Computed values

(100)-oriented ScSnSr surface in P4/nmm, 7.2 Å film by PBEsol → density of states within about 0.2 eV of the Fermi level 1.493 states/eV per atom
RuSn2 in I4/mcm by r²SCAN+SOC → density of states within about 0.2 eV of the Fermi level 0.632 states/eV per atom
(11-20)-oriented Ga$_{2}$In$_{2}$STe$_{3}$ surface in R3m, 10.4 Å film by HISS → density of states within about 0.2 eV of the Fermi level 0.164 states/eV per atom
Ca$_{2}$LaN$_{2}$ in R-3m by TASK → density of states within about 0.2 eV of the Fermi level 0.127 states/eV per atom